PtCu4(001) surface (space group Immm), 6.5 Å film | MEAM (force field) | surface energy: 1.36 J/m²